First-principles data

- Na$_{2}$In$_{3}$Br$_{2}$Cl$_{3}$ (Cm, monoclinic): PBEsol (remark: doubtful) orientationally averaged effective hole mass (harmonic average) 1.686 m₀
- W2CrSe4Te2 (P3m1): rVV10 (remark: not the ground state; doubtful) orientationally averaged effective hole mass (harmonic average) 1.566 m₀